crystal, symmetry, theory, result
Ba3Li4Sb4, "Immm, orthorhombic", r2SCAN+rVV10, Sb–Sb nearest-neighbor distance 2.83 Å; Li–Li nearest-neighbor distance 2.95 Å; shortest Li–Sb distance 2.97 Å; shortest Ba–Sb distance 3.47 Å; shortest Li–Ba distance 3.49 Å
K2NiBr2Cl4, I4/mmm, r2SCAN+U+rVV10, volume per atom 25.0 Å³ per atom
Mo3Ta4Ti4, "C2/m, monoclinic", r2SCAN, real permittivity ε′ at 633 nm -1.9; imaginary part of the dielectric function at 633 nm 24
Nb3TeI4Cl3, P3m1, r2SCAN+rVV10, electric field gradient Vzz at Nb -8.20 ×10²¹ V/m²; niobium electric field gradient (EFG) asymmetry parameter 0.09; magnitude of e²qQ/h at the Nb site 63.5 MHz; highest-frequency Nb NQR line 10.6 MHz; electric field gradient Vzz at Te -5.83 ×10²¹ V/m²; tellurium electric field gradient (EFG) asymmetry parameter 0.00
Ba6SrIn2, C2/m, r2SCAN, magnitude of e²qQ/h at the In site 117 MHz; highest-frequency In NQR line 19.1 MHz
GaSc2Ge, "Amm2, orthorhombic", r2SCAN, real permittivity ε′ at 633 nm 7.3; imaginary part of the dielectric function at 633 nm 12
Ga2CuBa8, "C2/m, monoclinic", r2SCAN, bulk modulus K 13 GPa
Mn6VGe, "P4/mmm, tetragonal", r2SCAN, Mn–Mn nearest-neighbor distance 2.63 Å; shortest V–Mn distance 2.63 Å; shortest Mn–Ge distance 2.68 Å